Q: What does r2SCAN+rVV10 give for GaN (0001) slab carrying 0.75 F per top Ga plus 7.6 adsorbed HF per nm² (surface area of 1.05 nm² per cell) (remark: a rebuilt layer, which a real surface needn't reach; from a provisional projection; the polar slab has an unscreened field)?
A: The mean ICOHP of the intact back bonds to F before the modification (lifted surface Ga bonded to 3 F of the added atoms) is -4.37 eV and the mean ICOHP of the intact back bonds to F after the modification (lifted surface Ga bonded to 3 F of the added atoms) is -4.29 eV.